Computed values

formula & space group & system & theory & theoretical smallest direct gap [eV] \\
\hline
B$_{7}$N$_{4}$P$_{3}$ & I$\bar{4}$m2, tetragonal & - & optB88-vdW & 1.040 \\
YScIn2N4 & P2/m & +1.2% biaxial strain in the (001) plane & mBJ & 2.932 \\